First-principles data

- cubic ZrIr7 (Fm-3m, #225), -2% [110] uniaxial strain: r²SCAN density of states N(E) averaged over approximately EF ± 0.2 eV 0.685 states/eV per atom, elastic strain energy 10.49 meV per atom, uniaxial stress (tension positive) -11.54 GPa
- rhombohedral Na2CuSnCl6 (R3, #146), 0.5 GPa: HSE density of states N(E) averaged over approximately EF ± 0.2 eV 0.176 states/eV per atom
- rhombohedral AgTlS2 (R-3m, #166): GGA-PBEsol density of states N(E) averaged over approximately EF ± 0.2 eV 0.541 states/eV per atom, mean carrier speed at the Fermi energy 4.695 10⁵ m/s
- orthorhombic Hf4Ir (Ibam, #72): BLYP density of states N(E) averaged over approximately EF ± 0.2 eV 1.193 states/eV per atom
- tetragonal Cu3BS4 (I-42m, #121): LDA density of states N(E) averaged over approximately EF ± 0.2 eV 0.605 states/eV per atom
- orthorhombic ordered Hf2In0.5Ga0.5 (Cmmm, #65), +2.4% [010] uniaxial strain: SCAN+rVV10 density of states N(E) averaged over approximately EF ± 0.2 eV 0.373 states/eV per atom
- Sc2PdSb3 (P-4m2), -1.5% biaxial strain in the (001) plane: SCAN density of states N(E) averaged over approximately EF ± 0.2 eV 0.565 states/eV per atom
- MnCo4MgAl2 (Pmmm): r²SCAN (remark: doubtful) density of states N(E) averaged over approximately EF ± 0.2 eV 0.417 states/eV per atom, near-EF spin polarization 43.45 %, maximum local spin moment 3.163 Bohr magnetons
- hexagonal Sr3PtIn3Sn2 (P-62m, #189), +1% [0001] uniaxial strain: revTPSS density of states N(E) averaged over approximately EF ± 0.2 eV 0.379 states/eV per atom
- hexagonal TiTe2 (P63mc, #186), keeping the ZrTe2 lattice: LDA (remark: doubtful: the average over energy may be far from the value at the Fermi level itself, and can even change the other way) density of states N(E) averaged over approximately EF ± 0.2 eV 0.650 states/eV per atom
- orthorhombic La2LuNiAl3Ge2 (Amm2, #38): GGA-PBEsol density of states N(E) averaged over approximately EF ± 0.2 eV 0.491 states/eV per atom
- phi-AgIn2 (I4/mcm, #140), +1.5% [001] uniaxial strain: r²SCAN density of states N(E) averaged over approximately EF ± 0.2 eV 0.374 states/eV per atom
- tetragonal CaAg2Ge2 (I4/mmm, #139), biaxially strained by +4.5% in the (001) plane, cell otherwise fixed: TM density of states N(E) averaged over approximately EF ± 0.2 eV 0.315 states/eV per atom, elastic strain energy 37.93 meV per atom, average in-plane stress (tensile positive) 6.033 GPa
- monoclinic Sn3SSe5 (Cm, #8), keeping the Pt3SSe5 lattice: vdW-DF-C09 density of states N(E) averaged over approximately EF ± 0.2 eV 0.109 states/eV per atom
- tetragonal Fe2PtNiN (P4/mmm, #123), 10 GPa: GGA-PBEsol density of states N(E) averaged over approximately EF ± 0.2 eV 0.825 states/eV per atom, near-EF spin polarization -57.32 %, VRH shear modulus G 115.5 GPa, E_Hill 305.6 GPa, elastic stiffness coefficient c11 473.8 GPa, elastic stiffness coefficient c12 182.8 GPa
- orthorhombic Co2C (Pnnm, #58), -1.6% [001] uniaxial strain: GGA-PBEsol density of states N(E) averaged over approximately EF ± 0.2 eV 0.951 states/eV per atom, elastic strain energy 2.392 meV per atom, uniaxial stress (tension positive) -5.000 GPa
- rhombohedral ZnMn2CrO6 (R3, #146): r²SCAN (remark: doubtful: the cell's symmetry or starting geometry may have kept it from a lower structure) density of states N(E) averaged over approximately EF ± 0.2 eV 0.209 states/eV per atom, near-EF spin polarization 100 %
- Hf4Mo (R-3m): r²SCAN density of states N(E) averaged over approximately EF ± 0.2 eV 0.777 states/eV per atom
- Ta2Nb2CN3 (Cm), -1% uniaxial strain along [100]: LAK density of states N(E) averaged over approximately EF ± 0.2 eV 0.313 states/eV per atom
- cubic HfFe4Pt (F-43m, #216), up-up-down-down spin configuration: r²SCAN density of states N(E) averaged over approximately EF ± 0.2 eV 1.047 states/eV per atom, maximum local spin moment 2.323 Bohr magnetons
- orthorhombic NbHfB2 (Amm2, #38), keeping the NbMoB2 lattice: vdW-DF-cx density of states N(E) averaged over approximately EF ± 0.2 eV 0.353 states/eV per atom, mean carrier speed at the Fermi energy 5.097 10⁵ m/s
- hexagonal ZnPbTi4N2 (P-6m2, #187), biaxial ε∥ = +0.8%, (0001) plane: HSE density of states N(E) averaged over approximately EF ± 0.2 eV 0.462 states/eV per atom, elastic strain energy 1.775 meV per atom, average in-plane stress (tensile positive) 2.057 GPa
- 1T-PdSe2 (P-3m1, #164), [0001]–[1-100] shear strain: +1.2%: AM05 density of states N(E) averaged over approximately EF ± 0.2 eV 0.415 states/eV per atom, mean carrier speed at the Fermi energy 5.709 10⁵ m/s, elastic strain energy 0.193 meV per atom, shear stress 0.280 GPa
- orthorhombic Ta3Ag (Cmmm, #65), 8 GPa: TPSS density of states N(E) averaged over approximately EF ± 0.2 eV 0.793 states/eV per atom, mean carrier speed at the Fermi energy 4.047 10⁵ m/s